First-principles data

r2SCAN shifted to the HSE06 gap run on AuCrSnS3 (No. 63) finished: n (E ∥ a, λ = 589 nm) = 3.61, refractive index for 589 nm light polarised parallel to the b-axis = 4.64, refractive index for 589 nm light polarised parallel to the c-axis = 3.67
r2SCAN+rVV10 run on C6H8AuN3 (C2/m) finished: effective electron mass in the b direction = 0.16 m_e, electron mass parallel to the a-axis = 1.2 m_e, effective electron mass along c* = 3.6 m_e
r²SCAN run on Mg4GaSn3 (No. 25) (remark: elastically unstable) finished: density ρ = 4.56 g/cm3
HSE06 run on Na2B2Se7 (No. 15) finished: computed minimum direct energy gap = 2.60 eV, computed band gap including spin-orbit coupling = 2.47 eV
r2SCAN shifted to the HSE06 gap run on Cd3(SeO3)2Cl2 (No. 12) finished: photon energy hν at the 1 per micron onset of direct absorption = 4.59 eV, computed onset–gap separation (E_onset − E_gap) = 0.17 eV, photon energy hν at the 10 per micron onset of direct absorption = 5.36 eV, absorption coefficient at 589 nm from direct transitions = 0.00 per μm, ideal solar cell efficiency for a 0.5 μm thick absorber with direct absorption only = 0.0 %
r²SCAN run on Ba2In2Sn5 (No. 123) finished: indium electric field gradient (V_zz) = -2.33 ×10²¹ V/m², EFG asymmetry parameter η at the In site = 0.00, In quadrupolar coupling constant C_Q (absolute value) = 43.5 MHz, highest In NQR frequency = 7.26 MHz
r2SCAN+rVV10 run on AuSnPSe3 (P-1) finished: stiffness coefficient c11 = 61.6 GPa, stiffness coefficient c12 = 4.3 GPa, stiffness coefficient c13 = 10.1 GPa, stiffness coefficient c22 = 44.8 GPa, stiffness coefficient c23 = 9.0 GPa, stiffness coefficient c33 = 34.8 GPa
r2SCAN+rVV10 run on BaZn2SnCl8 (No. 147) finished: atomic volume = 26.8 Å^3/atom
r²SCAN run on La3RuIn3Ge2 (P-62m) finished: real part of the dielectric function at 633 nm = 12, ε_2 at 633 nm = 22
r2SCAN+rVV10 run on TaNi2Te3 (P21/m) finished: mean Bader atomic volume of nickel = 12.9 Å³, mean Bader atomic volume of tantalum = 14.5 Å³, mean Bader atomic volume of tellurium = 32.2 Å³
r²SCAN run on VRhPt2 (No. 40) finished: total DOS at the Fermi energy calculated with SOC = 0.79 per eV per atom, cohesive energy with SOC = 5.52 eV/atom
r²SCAN run on SrAu4In2Al (R-3m) finished: volume-normalized absorption cross section of a small nanosphere in water (400–700 nm) = 12 μm²/μm³, volume-normalized absorption cross section of a small nanosphere in water (700–1350 nm) = 3.4 μm²/μm³
r2SCAN+rVV10 run on Swarts reagent (No. 62) finished: n-type DOS effective mass = 6.3 m_e, effective conduction band density of states (300 K) = 4e+20 per cm³, CB1–CB2 separation = 0.00 eV, hole eff. mass = 6.4 m_e, m_dh* = 21 m_e, effective density of states in the valence band at 300 K = 2.4e+21 per cm³
r²SCAN run on Y3Ag (No. 62) finished: silver electric field gradient (V_zz) = 6.35 ×10²¹ V/m², EFG asymmetry parameter η at the Ag site = 0.22
r²SCAN run on Ti3RuTe6 (No. 148) finished: shear elastic modulus = 42.4 GPa, tensile modulus = 101 GPa, Poisson ratio (ν) = 0.20, density ρ = 6.86 g/cm3, K = 55.3 GPa, universal elastic anisotropy index = 0.54
r2SCAN+rVV10 run on Cs2K3TlCl6 (No. 12) finished: computed minimum direct energy gap = 4.63 eV, computed band gap including spin-orbit coupling = 4.28 eV
r2SCAN+rVV10 shifted to the HSE06 gap run on C18H17N3S2 (No. 4) finished: static refractive index n(0) = 1.96, high-frequency dielectric constant = 3.84, RI at 589 nm = 2.10, optical birefringence (λ → ∞) = 0.379, optical anisotropy Δn (589 nm) = 0.587, V_d = 6.8
r²SCAN run on Y5RhAu2 (No. 55) finished: imaginary part of the dielectric constant due to interband transitions at 3 eV = 8.5, imaginary part of the dielectric constant due to interband transitions at 5 eV = 7.1
r2SCAN shifted to the HSE06 gap run on Mg2ScCr3Se8 (No. 166) finished: computed onset–gap separation (E_onset − E_gap) = 0.34 eV, photon energy hν at the 10 per micron onset of direct absorption = 2.36 eV, absorption coefficient at 589 nm from direct transitions = 0.00 per μm, ideal solar cell efficiency for a 0.5 μm thick absorber with direct absorption only = 15.1 %
r²SCAN run on Ti2NbSi6 (No. 21) finished: NN Si–Si separation = 2.53 Å, d_NN(Ti–Si) = 2.58 Å, d_NN(Nb–Si) = 2.62 Å
r2SCAN+rVV10 run on KCu2InCl8 (No. 2) finished: spacing between the uppermost valence band and the next one of like spin = 0.01 eV
r2SCAN+rVV10 run on C3H9N9O (No. 4) finished: energy above the hull (EAH) = 94 meV per atom, cohesive energy (E_coh) = 4.35 eV/atom, density ρ = 1.68 g/cm3
r2SCAN+rVV10 shifted to the HSE06 gap run on C12H17PS (No. 1) finished: static refractive index n(0) = 1.73, high-frequency dielectric constant = 3.01, RI at 589 nm = 1.77, optical birefringence (λ → ∞) = 0.110, optical anisotropy Δn (589 nm) = 0.124, V_d = 29
r²SCAN run on ScAg8Zn2 (C2/m) finished: volume-normalized absorption cross section of a small nanosphere in water (400–700 nm) = 15 μm²/μm³, volume-normalized absorption cross section of a small nanosphere in water (700–1350 nm) = 3.1 μm²/μm³